Calculations on Hf_{Pt}⁰ (site 1 of 5) in ScHf3Pt12 (P4/mmm, no. 123) (32-atom supercell) with MS1 yield a density of states within about 0.4 eV of the Fermi energy of 0.277 states/eV per atom.
Calculations on a (11-20) slab of Sc2SiS (thickness ≈ 7 Å, indexed as {110} in the underlying cubic cell, In substituted for the outermost Sc) with HSE06 yield a computed band gap of 0.0 eV.
With LDA, we obtain for a (100) slab of indium phosphide (approximately 14 Å thick, with As on the outermost P sites) an ionisation energy of 5.0 eV.
With PBEsol+DMFT, we obtain for a (100) slab of MgMnCu2S4 (I-42m, no. 121) (film thickness 8.0 Å) a highest long-lived on-site d-electron moment in the paramagnetic (PM) phase of 4.299 μ_B and a maximum short-time (τ = 0) d-shell moment of 4.357 μ_B.
With r2SCAN, we obtain for a (110) slab of MnCo2Al (Fm-3m, no. 225) (film thickness 9.9 Å) a γ_surf of 2.4 J m⁻².
With PBEsol, we obtain for the (100) surface of AgAlO2 (Pna21) (13.4 Å film) a CBM depth below vacuum of 4.9 eV.
With r2SCAN, we obtain for Sc3As2S (C2/m, no. 12) a θ_D from the mean sound velocity of 472.0 K.
With MS0, we obtain for Ge_{Bi} in Ba3ScBi2O9 (P-3m1, no. 164) (site fraction 1/4) a density of states within about 0.4 eV of the Fermi energy of 0.070 states/eV per atom.
With optB88-vdW, we obtain for Ag (Fm-3m) a density of states within about 0.4 eV of the Fermi energy of 0.265 states/eV per atom.
With rSCAN, we obtain for cubic CdO2 (Pa-3) a computed width of the largest electronic gap close to E_F of 1.857 eV and a computed gap between the highest occupied and lowest unoccupied levels of 1.857 eV.
Calculations on a (11-20) slab of LiAuH2 (R-3m, no. 166) (film thickness 14.1 Å) with rev-vdW-DF2 (remark: doubtful: the k-points may have missed a band edge, or a crossing of bands) yield a computed band gap of 0.8 eV.
With r²SCAN+D3(BJ)-ATM, we obtain for Sr_{Y} (site 3 of 3) in MgY2Zn3 (P-3m1, no. 164) (site fraction 1/12) a substitution energy of 0.9 eV.
Calculations on Ni substituting for Rh (site 1 of 2) in Rh2CoAl4 (P4/mmm) (1 in 8) with PBEsol yield a density of states within about 0.4 eV of the Fermi energy of 0.463 states/eV per atom, a DOS spin polarization near E_F of -0.35 %, a total spin moment per cell of 0.573 μ_B and a max. atomic spin moment m_s of 0.448 μ_B.
Calculations on N_{O} (site 1 of 3) in CdZn2O3 (Cc, no. 9) (site fraction 1/18) with HSE06 yield a computed width of the largest electronic gap close to E_F of 1.410 eV, a computed gap between the highest occupied and lowest unoccupied levels of 1.410 eV, a total spin moment per cell of 1 μ_B and a max. atomic spin moment m_s of 0.590 μ_B.
Calculations on a (001) slab of Cs2PaF7 (C2/c, no. 15) (film thickness 13.9 Å) with HSE06 (remark: doubtful: this method may have relaxed the cell to another structure than the given one) yield a computed band gap of 6.6 eV.
With r2SCAN, we obtain for Sb_{As} in Fr3Cu3As2 (R-3m, no. 166) (site fraction 1/8) a substitution energy of 0.3 eV.
Calculations on a (100) slab of Lu2Au2In (P4/mbm, no. 127) (film thickness 3.9 Å) with HISS (remark: doubtful) yield a density of states within about 0.2 eV of the Fermi energy of 0.565 states/eV per atom.
With HSE12s, we obtain for a (110) slab of HfZr3VN5 (I4mm, no. 107) (film thickness 6.7 Å) (remark: not the ground state; doubtful: this k-mesh is coarse for a metal) a work function of 2.1 eV.
Calculations on K_{La} in LaPd4Se2 (P42/mnm, no. 136) (site fraction 1/4) with PET-MAD-S 1.6 (machine-learned potential) yield a substitution energy of 2.5 eV.
With LDA, we obtain for a sheet of SnSe5 (C2/m) (4 layers) a CBM depth below vacuum of 5.6 eV.
With HSE06+D3, we obtain for a two-dimensional (2D) nanosheet of Sn4TeS7 (P3m1, no. 156) (1 ML) (remark: doubtful) a CBM depth below vacuum of 5.1 eV.
Calculations on Na2LiRhH6 (Fm-3m) with PET-OMAD-S (machine-learned potential) yield a formation enthalpy of -0.4 eV atom⁻¹.
With r2SCAN, we obtain for a (100) film of Y3Sc7 (about 8 Å thick ({110} on the underlying cubic axes), with Hf for the outermost Sc) a work function of 3.1 eV.
With vdW-DF-cx, we obtain for InGa2N2As (Imm2, no. 44) an average volume per atom of 16 Å3/atom.
Calculations on a neutral Pt vacancy (site 1 of 4) in MoPt9Cu2 (P4/mmm) (48-atom cell) with PBEsol yield a density of states within about 0.4 eV of the Fermi energy of 0.976 states/eV per atom.
Calculations on a (100) slab of CuHfP2 (P4/nmm, no. 129) (film thickness 10.6 Å) with PBEsol yield a work function of 4.7 eV.
With PBEsol, we obtain for a (11-20) slab of potassium hexafluoroiridate(V) (thickness: approx. 8 Å, indexing: ordered cell, substitution: Br for outermost F) a nearest-neighbor distance averaged over all atoms of 2.122 Å, a height difference Δz between the highest and lowest atoms of 8.017 Å and a separation between a replacement atom and the closest atom in the rest of the thin film of 2.357 Å.
With PBEsol, we obtain for V_{Nb}⁰ (site 5 of 5) in Nb11W (Immm, no. 71) (niobium-rich, 36 atoms/cell) a formation energy of 3.2 eV.
With HSE06, we obtain for a neutral La vacancy (next to 2 Bi, 1 Co, 4 La and 3 Sn) in La4CoSnBi (P21/m) (28-atom cell, from the pure elements) (remark: doubtful: it includes the strain energy of another functional's geometry) a formation energy of 3.3 eV.
With rMS-RPBEl, we obtain for Pt_{Ir}⁰ in IrPt7 (Fm-3m, no. 225) (iridium-rich, 32 atoms/cell) (remark: doubtful: it includes the strain energy of another functional's geometry) a formation energy of -0.6 eV.
Calculations on Pb_{Cd} in cinnabar-phase cadmium telluride (site fraction 1/12) with PBEsol yield a substitution energy of 0.3 eV.
Calculations on a (311) slab of Pd3Ag (Pm-3m, no. 221) (film thickness 10.6 Å) with BEEF-vdW yield a computed band gap of 0.0 eV.